With OFR2, we obtain for the (110) surface plane of ScHfN2 (scandium hafnium nitride) in P4/mmm (11.2 Å thick film) (remark: doubtful: it includes the strain energy of another functional's geometry) a surface energy γ of 1.71 J m-2.

With TM, we obtain for the neutral point defect Vac_{Ti} (8-fold site) in Ti-Co compound Ti5Co3 in P63/mcm (32-atom host supercell, Co-rich regime) (remark: doubtful: it includes the strain energy of another functional's geometry) a formation energy E_f of 1.26 eV.

Calculations on Si5Ge3SnC in Cm with r²SCAN yield an average bond length from Sn to its 4 closest atoms of 2.535 Å and an average bond length from C to its 4 closest atoms of 2.090 Å.

Calculations on Y6CuSe3S2 in C2/m with GGA-PBEsol yield a calculated electronic band gap of 0.00 eV.